Computed values

amorphous In-Ga-Zn oxide (In:Ga:Zn = 3:1:2), Zn atom (bonded to 4 O at 1.96 to 2.04 Å), defect-free, quenched sample 4; LAK on r2SCAN geometries (remark: such values missed their lab check; a learned potential made the glass); quadrupole coupling C_Q of ⁶⁷Zn 17.3 MHz
H interstitial in amorphous In-Ga-Zn-O (In:Ga:Zn = 3:1:1), 168-atom sample no. 6, Fermi level at the conduction band minimum, against ½H2; r²SCAN (remark: a learned potential made the glass; the activation energy is too high, to judge by measurements); lowest formation energy plus long-range migration barrier (charge +1) 0.00 eV
amorphous In-Ga-Zn oxide (In:Ga:Zn = 2:1:2), Zn atom (bonded to 5 O; 3.92 Å from the defect) at an O vacancy holding two H (charge +2; as one H on metal and a hydroxyl; the missing O was bonded to 2 In and 2 Zn; nearest metals In at 2.2 Å, In at 2.6 Å, Zn at 2.7 Å, Zn at 3.0 Å and In at 3.8 Å); LAK on r2SCAN geometries (remark: such values missed their lab check; a learned potential made the glass; the structure isn't a minimum in HSE06); quadrupole coupling C_Q of ⁶⁷Zn 25.2 MHz
SiF<sub>2</sub>CH<sub>3</sub>* → CH<sub>3</sub>* + SiF<sub>2</sub>* on Si-terminated NbSi<sub>2</sub>(10-12); harmonic transition-state theory on RPBE//rev-vdW-DF2; log10 of the forward rate constant in s⁻¹ (200 °C) 1.3; log10 of the forward rate constant in s⁻¹ (300 °C) 3.2; log10 of the forward rate constant in s⁻¹ (400 °C) 4.5; log10 of the backward rate constant in s⁻¹ (300 °C, per site at unit coverages) 4.6
amorphous HfO<sub>2</sub> with 6.7×10¹⁴ OH/cm², reaction [C5H7O2]* + Hf(NMe2)4 → NMe2* + [C5H7O2]Hf(NMe2)3* (Hf(NMe2)4 = tetrakis(dimethylamido)hafnium) at a full inhibitor layer of acetylacetone (enol) (bound by Hacac + OH* → C5H7O2* + H2O; 3.3 per nm²), less one molecule per cell,, 1.19 nm² cell, gas at 10 Pa; transition-state theory on rev-vdW-DF2//r2SCAN+rVV10 (remark: not checked against measurements; from a constrained structure, not a true saddle; one patch of a glass that a learned potential made; the constraint may raise the top; with estimated vibrations); log10 of the rate constant of the reaction from the adsorbed state in s⁻¹ (250 °C) -11.4
an O vacancy with added H near the interface of amorphous HfO2 on amorphous InGaZn4O7, 1.8 Å into the amorphous HfO2 from interface 1; r²SCAN (remark: one site in one model; shallow levels aren't counted; the passivant doesn't stay bonded at the defect); stable charge across the gap of amorphous InGaZn4O7 3 e
beta-Si<sub>3</sub>N<sub>4</sub>, O-H pair (O<sub>i</sub>–H<sub>i</sub>), net spin 1 μB at charge 0 and 0 μB at charge -1, in a metastable form at charge -1; HISS (remark: one charge is never the lowest (negative U); this method missed its lab check); transition level above valence band (0/-1) 1.74 eV; transition level below conduction band (0/-1) 4.88 eV
wurtzite GaN doped with 8.33% La on the cation sites, stress-free, one quasi-random Ga44La4N48 cell; r2SCAN+rVV10 (remark: not checked against measurements); longitudinal sound speed along c at open circuit 7.46 km/s
gaseous MnOCl2, name: dichlorooxomanganese; ωB97M-V//ωB97X-D3(BJ) (remark: spin-contaminated); change in the cation's energy on relaxing from the neutral's geometry (the cation is rearranged) -0.79 eV; change in the anion's energy on relaxing from the neutral's geometry -0.61 eV
tetragonal Ti<sub>2</sub>N [P4<sub>2</sub>/mnm], one F atom captured by the N monovacancy, F next to 6 Ti, including the vacancy's formation, F taken from HF with release of H2, removed N referred to the pure element; RPBE on rescaled r2SCAN geometries (remark: not checked against measurements); solution energy (without zero-point energy) 3.67 eV; solution energy (with zero-point energy from r2SCAN) 3.62 eV
cubic Ag [Fm-3m], (111) lamella of four hexagonal-stacked layers, both faces together; LDA on r2SCAN geometries (remark: not checked against measurements); fault energy 59.6 mJ/m²
SiO2 on the polar faces of 4H-SiC (model 3), C dangling bond (backed by three Si) (charge 0; spin moment 1 μB; 0.9 Å into the 4H-SiC from the interface at the C face (000-1) of 4H-SiC; nearest its centre are C at 0.0 Å, Si at 1.8 Å and Si at 1.8 Å) in a stack; PBEsol on HSE06 geometries (remark: atoms' shifts narrowly missed their lab check; one small model of the interface); initial-state C 1s binding-energy shift caused by the defect (one atom 0.0 Å from the defect's centre) 0.41 eV; initial-state Si 2p binding-energy shift caused by the defect (mean over 3 atoms 1.8 Å from the defect's centre) -0.05 eV; initial-state C 1s binding-energy shift caused by the defect (mean over 3 atoms 2.9 Å from the defect's centre) 0.05 eV; initial-state C 1s binding-energy shift caused by the defect (mean over 5 atoms 3.1 Å from the defect's centre) 0.00 eV; initial-state C 1s binding-energy shift caused by the defect (one atom 3.2 Å from the defect's centre) 0.02 eV; initial-state Si 2p binding-energy shift caused by the defect (one atom 3.4 Å from the defect's centre) 0.01 eV
amorphous InGaZnO<sub>4</sub> cooled from the melt at 270 K/ps, O atom (bonded to 1 Ga and 3 Zn; 3.05 Å from the defect) at an O vacancy holding one H (charge -1; as H on metal; the missing O was bonded to 2 In and 2 Zn; nearest metals Zn at 1.9 Å, In at 2.0 Å, In at 2.5 Å, Zn at 2.8 Å and In at 3.5 Å); r²SCAN (remark: such values missed their lab check; a learned potential made the glass; metals trap two of the electrons, and in HSE06 such forms are almost never as stable as charge +1; includes a lasting rearrangement of the glass); quadrupole coupling C_Q of ¹⁷O 2.25 MHz; field-gradient asymmetry η 0.23
wurtzite GaN [P63mc], W migration by the interstitial mechanism, path: the lowest for long-range travel within one plane, charge +2; r²SCAN (remark: a rival form or path lies close; the supercell may bias an open shell's anisotropy; not checked against measurements); slope of the migration barrier with tensile biaxial strain in the (001) plane -148 meV/%; slope of the migration barrier with tensile strain under uniaxial stress along [100] (minimum over orientations) -78 meV/%; slope of the migration barrier with tensile strain under uniaxial stress along [100] (maximum over orientations) -34 meV/%
wurtzite Al<sub>0.67</sub>Sc<sub>0.33</sub>N(0001) capacitor with short-circuited Al(111) electrodes, 8 cation planes thick, ordered alloy with zigzag chains of the rarer cation, fcc Al strained to fit the film, abrupt single-domain model, with 1/3 N removed and 1/3 O added for each outermost cation at its top interface, polarized away from the top interface; RPBE on r2SCAN+rVV10 geometries (remark: not checked against measurements; an electrode reconstructed in the reference capacitor); shift of the top interface's electron barrier from the stoichiometric interface's -0.11 eV
the gas-phase dissociative electron attachment e⁻ + SiMe2(OSiMe3) → SiMe2⁻ + OSiMe3; ωB97M-V//ωB97X-D3(BJ) (remark: not checked against measurements); thermochemical threshold energy at 0 K 4.09 eV
anatase TiO2 with 2 Sc for Ti and 1 O vacancy in 16 formula units, lowest arrangement found, stress-free, space group Pm, the ideal anatase cell's axes a ≤ b, single domain at 0 K and fixed strain; LDA (remark: the same calculation in r2SCAN+rVV10 missed its lab check); mean static permittivity 38.4; static permittivity along a 45.7; static permittivity along b 47.4; static permittivity along c 22.3
a free-standing (001) film of 2 cation layers cut from non-polar orthorhombic (Pbcn) Hf0.5Zr0.5O2, indexed on a 5.0 × 5.7 × 5.2 Å cell, Hf and Zr in alternate planes, bare; HSE06 on r2SCAN+rVV10 geometries (remark: not checked against measurements; the film left that phase as it relaxed, and what it became depends on the search); excess energy per surface area (mean of both faces, relative to the crystal) 1.235 J/m²; energy relative to the bulk monoclinic (P21/c) phase 1170.3 meV per cation; magnitude of the difference between its faces' vacuum levels 0.00 eV
isolated lithium adatom on an unsupported 2H-WSe<sub>2</sub> monolayer; rev-vdW-DF2 (remark: depends on the cell's size; a carrier spreads over the cell; such values missed their lab check); transition level above valence band (+1/0) 1.18 eV; transition level below conduction band (+1/0) 0.42 eV; transition level relative to the vacuum level (+1/0) -4.14 eV; transition level above valence band (0/-1) 1.85 eV; transition level below conduction band (0/-1) -0.25 eV; transition level relative to the vacuum level (0/-1) -3.47 eV
thermal ALD of TiSi2 on Si-terminated C54 TiSi2(111) using TiI4 followed by SiH4, doses: 10 Pa for 2 s then 100 Pa for 10 s, with 5 s purges; a mean-field microkinetic model on rev-vdW-DF2 (worse than guessing on published processes) (remark: this model missed its lab check; some by-products' volatility is assumed; saturation is unsure, as dense layers rebuild the surface; rests on which adsorbates are assumed to crowd each other); lowest temperature of the ALD window (scanned from 50 to 400 °C) 350 °C; highest temperature of the ALD window (scanned from 50 to 400 °C) 400 °C
tetragonal BaTiO<sub>3</sub> [P4mm], cleavage along the (100) plane, tetragonal perovskite structure, cut between atomic planes 1.99 Å apart, with Ti and O outermost on one side and Ba and O on the other; r²SCAN (remark: in r2SCAN the structure is unstable, or nearly so, even before it's strained; may depend on the slab's thickness); rigid separation energy (rigidly separated, far apart) 2.549 J/m²
an isolated pair of neutral Ne and Ta atoms, lowest electronic state found, relative to the separate atoms; scalar-relativistic Hartree-Fock (remark: not checked against measurements); interaction energy (0.6 Å apart) 580.3 eV; interaction energy (0.7 Å apart) 328.5 eV
gas-phase reaction Si(nPr)F3 → SiF3 + nPr; CCSD(T)//PBE0-D3(BJ); bond dissociation enthalpy at 298 K 411.8 kJ/mol
NH/Ru(10-15), 1.35 nm² cell; rev-vdW-DF2; mean formation energy per adsorbate (0.7 per nm², against NH3(g) and H2(g)) -0.70 eV; mean formation energy per adsorbate (3.0 per nm², against NH3(g) and H2(g)) -0.66 eV; mean formation energy per adsorbate (5.9 per nm², against NH3(g) and H2(g)) -0.53 eV; mean formation energy per adsorbate (8.9 per nm², against NH3(g) and H2(g)) -0.35 eV; mean formation energy per adsorbate (11.8 per nm², against NH3(g) and H2(g)) -0.14 eV; mean formation energy per adsorbate (14.8 per nm², against NH3(g) and H2(g)) 0.08 eV
cubic Ni [Fm-3m], H in an interstitial position (H<sub>i</sub>), ferromagnetic, another low site, H next to 4 Ni, 1.54 Å from the nearest ideal Ni site; RPBE; vibrational energy ħω of H in the fixed host (lowest of three modes) 153 meV; vibrational energy ħω of H in the fixed host (middle of three modes) 153 meV; vibrational energy ħω of H in the fixed host (highest of three modes) 153 meV
clean Mo(110), ordered monolayer of the carboxylic acid C9H18O2 (R-COOH → RCOO* + ½ H2, R = octyl), 3.58 molecules per nm², 1 per cell; rev-vdW-DF2 (remark: not checked against measurements; a carboxylate has bent over, and binds through its carbon too); reaction energy per molecule (from the uncoated surface and the gas, negative if favourable) -2.99 eV; reaction energy per area (from the uncoated surface and the gas, negative if favourable) -10.7 eV/nm²
*N(CH<sub>3</sub>)<sub>2</sub> → *CH<sub>3</sub>NCH<sub>2</sub> + *H over Rh(111); r2SCAN+rVV10//rev-vdW-DF2 (remark: the same calculation in rev-vdW-DF2 missed its lab check; the slab's lower magnetic state isn't used); activation barrier from the adsorbed reactant 0.46 eV
tetragonal CuAl<sub>2</sub> [I4/mcm], Hf-on-Cu substitution (HfCu); r²SCAN (remark: not checked against measurements); solution energy (against bulk Hf and bulk Cu) 2.02 eV
CH3C(CH2)CH3 adsorbed on Al-terminated RuAl(100) precovered with 1.9 tmm per nm², 1.07 nm² cell, tmm: trimethylenemethane; rev-vdW-DF2 (remark: this method missed its lab check on clean surfaces); adsorption energy (negative if bound) -0.72 eV; change in adsorption energy from the clean surface (positive if weaker) 0.10 eV
dried amorphous SiO2, with strained, exposed Si and 1.4 free OH per nm², reaction O-H* + AsH3 → O-AsH2* + H2, 1.45 nm² cell, gas at 10 Pa; transition-state theory on r2SCAN+rVV10 (remark: this method missed its lab check on sticking probabilities; one patch of a glass that a learned potential made; the slab has a lower form; with estimated vibrations); log10 of the prefactor of the reaction from the adsorbed state in s⁻¹ (250 °C) 12.4; log10 of the rate constant of the reaction from the adsorbed state in s⁻¹ (250 °C) -11.8
cubic Ru<sub>3</sub>Sn<sub>7</sub> [Im-3m], r2SCAN structure; HSE06 + Boltzmann transport with a constant relaxation time (remark: the same calculation in r2SCAN missed its lab check on Hall coefficients for a constant mean free path); ordinary weak-field Hall coefficient at 295 K (negative if electron-like) 8.67 ×10⁻¹⁰ m³/C
zincblende BN, native B interstitial (B<sub>i</sub>), charge 0, spin 1/2, about C2v symmetry, nucleus: N with 4 B at 1.52 to 1.58 Å, 2.23 Å from the atom with the most spin, mean of 4 alike; r2SCAN on HSE06 geometries (remark: in a test radical the isotropic part was over 25% off the all-electron value); isotropic ¹⁴N hyperfine coupling a 9.23 MHz; axial ¹⁴N hyperfine coupling b (A∥ = a + 2b) 1.22 MHz